DFT results

Calculations on a (101)-oriented surface of orthorhombic LuNiGa (Pnma) (non-spin-polarized) with r2SCAN meta-GGA yield a work function of 3.29 eV.

With r2SCAN meta-GGA, we obtain for a (10-12)-oriented surface of hexagonal EuYIn (P63/mmc) a work function of 3.15 eV.

With r2SCAN meta-GGA, we obtain for the (10-12) surface of Mg3Au2Zn (P-3m1) a work function of 3.99 eV.

Calculations on a (11-20)-oriented surface of hexagonal Cu2ZrSn (P63/mmc) with r2SCAN meta-GGA yield a work function of 4.63 eV.